When Ga$_3$AlSbAs$_3$ (Pmm2, #25) is calculated with DFT (PBEsol), the lowest optical phonon at the zone centre (negative if imaginary) is 53.93 cm⁻¹. When PdPt$_2$Al$_3$ (P4/mmm, #123) is calculated with DFT (PBEsol), the bulk modulus is 191 GPa. When Rh$_2$AgIn (P4/mmm, #123) (on the lattice of Rh2ZnIn) is calculated with DFT (PBEsol) (remark: without LO-TO splitting), the highest zone-center phonon is 235 cm-1. When Ba$_4$CaSe$_5$ (I4/mmm, #139) (on the lattice of Ba4CaTe5) is calculated with HSE06 hybrid DFT, the calculated smallest direct gap is 2.956 eV. When InAl$_2$P$_2$Sb (P3m1, #156) is calculated with DFT-LDA, the density of states within about 0.2 eV of the Fermi level is 0.155 states/eV per atom. We ran r2SCAN meta-GGA on LiVF$_6$ (C2/m, #12) and found that its calculated smallest direct gap is 3.430 eV. When D019 MoIr$_3$ (+1.5% biaxial strain in the (0001) plane) is calculated with r2SCAN meta-GGA, the strain normal to the (0001) plane is -0.934 %. When InAl4Sb5 (I-4m2) (-2.4% biaxial strain in the (001) plane) is calculated with r2SCAN meta-GGA (remark: without LO-TO splitting), the highest zone-center phonon is 348 cm-1. We ran HSE06 hybrid DFT on NaGeO6I (P312) (-1% biaxial strain in the (0001) plane) and found that its calculated band gap is 4.92 eV. When Ta2NbWCu2 (Cmmm) is calculated with HSE12s, the density of states within about 0.2 eV of the Fermi level is 0.449 states/eV per atom. We ran r2SCAN+SOC on Y$_2$AlInI$_8$ (P$\bar{1}$, #2) (remark: doubtful: it includes the strain energy of another functional's geometry) and found that its energy of mixing from YAlI4 and YInI4 in the C2/m structure is 2.579 meV/atom. We ran r2SCAN meta-GGA on Sr2CuO4 (I4/mmm) and found that its lattice constant a is 3.851 Å, its lattice constant c is 12.25 Å, its density is 5.535 g/cm³ and its mean distance to the nearest neighbour is 2.080 Å. In experiments on Sr2CuO4 (I4/mmm), a = 3.795, c = 12.507 Å (oxygen content 4-δ). When SbNS$_2$F$_6$ (C2/m, #12) is calculated with DD-PBE0, the calculated band gap is 5.15 eV. When Pb$_4$S$_3$Se (C2/m, #12) is calculated with B3PW91, the calculated band gap is 1.07 eV. We ran HISS on Mg$_5$PdAl (P4/mmm, #123) and found that its volume is 20.6 Å³/atom. We ran r2SCAN meta-GGA on Cd2GaAl (C2/m) and found that its density is 6.768 g/cm³, its mean distance to the nearest neighbour is 2.899 Å, its lattice constant a is 10.74 Å, its lattice constant b is 2.981 Å, its lattice constant c is 4.975 Å and its β of the conventional cell is 97.81 °.